Simulation summary

When SiH3CH3 on Si-terminated CoSi2(111) with a preadsorbed CH2CHCH2 density of 6.3 × 10¹⁴ cm⁻² (lateral cell area: 1.12 nm²) is calculated with rev-vdW-DF2 (remark: the surface itself rearranges; the search may have missed a lower arrangement of the layer), the C-H bond length within the adsorbate is 1.10 Å, the C-Si bond length within the adsorbate is 1.88 Å and the longest Si-H bond length within the adsorbate is 1.50 Å.